Simulation summary

monoclinic Pd3PtGeSi3 (Pm, No. 6)
functional: PET-MAD-S 1.6 (machine-learned potential)
K_0: 147 GPa